DFT results

* Cu (Fm-3m), cleavage through a sheet of Cr on Cu sites in the (100) plane, 3.92 Cr per nm² or 1 per 4 primitive cells of the plane, neutral cell, cut between atomic planes 1.79 Å apart: PBEsol on rescaled r2SCAN geometries (remark: the same calculation in r2SCAN missed its lab check) segregation energy per Cr atom from the bulk to the relaxed fracture surface (negative for an embrittler) 0.11 eV, relaxed (W_sep − W_sep,pure)/W_sep,pure 1.8 %